crystal, system, method, Fe–O_carboxyl bond distance [Å], r_min(Fe–O_water) [Å], max. iron–water bond length r(Fe–Ow) [Å]
Fe(C7H5O2)(H2O)5²⁺ (aq), "octahedral, sextet, ligand bound by 1 carboxyl O; ligand, in any protonation state: benzoate", B3LYP-D4/C-PCM with no outer waters, 1.893, 2.049, 2.090